ZrTi2Si2Ge (Cmmm, No. 65) (at 5 GPa) was studied in DFT-LDA, where its N(E) within ~0.2 eV of E_F equals 0.546 states/eV per atom. TaTi2Ni2Si3 (Pm, No. 6) was studied in GGA-PBEsol, where its N(E) within ~0.2 eV of E_F equals 0.847 states/eV per atom.